Calculated properties

rev-vdW-DF2 predicts that adsorbed CH3N(CH3)CH2CHN(CH3)CH3 on Al-terminated NiAl(100) has a shortest bond from adsorbate N to surface Al of 2.12 Å, a shortest bond from adsorbate C to surface Al of 2.16 Å, a longest C-N bond length within the adsorbate of 1.55 Å and a C-C bond length within the adsorbate of 1.53 Å.
vdW-DF2 gives ZrCp(NMe2)3 adsorbed on bare Al(111) (coverage 0.91 per nm², intact) (remark: the slab relaxes otherwise than in r2SCAN+rVV10; partly dissociated, with a bond stretched by over 18%) a shortest bond from adsorbate N to surface Al of 1.95 Å.
rev-vdW-DF2 gives CH3NH adsorbed on the Al/Cu-terminated (101) surface of θ-CuAl2 a shortest bond from adsorbate N to surface Al of 1.89 Å, a shortest bond from adsorbate N to surface Cu of 2.08 Å, a C-H bond length within the adsorbate of 1.10 Å, a C-N bond length within the adsorbate of 1.48 Å and a N-H bond length within the adsorbate of 1.02 Å.